Computed values

With OFR2, we obtain for Cr3IrN (Pm-3m) a largest atomic moment of 1.61 μB, a magnetisation of 0.18 T and a size of the spin polarisation at Fermi level of 11 %.
With r2SCAN+rVV10, we obtain for CuAlOTe (P4/nmm) (remark: the magnetic order is undecided) a largest atomic moment of 0.06 μB, a magnetisation of 0.08 T and a size of the spin polarisation at Fermi level of 36 %.
Calculations on LaPr4Ga (P4/mmm) with DFT (r2SCAN) (remark: 4f moments left out) yield a largest atomic moment of 0.24 μB, a magnetisation of 0.00 T and a size of the spin polarisation at Fermi level of 0.00 %.
With DFT (r2SCAN), we obtain for NiPtO3 (R-3) a largest atomic moment of 1.59 μB, a magnetisation of 0.00 T and a lead of parallel spins over the best other order of -6 meV per magnetic atom.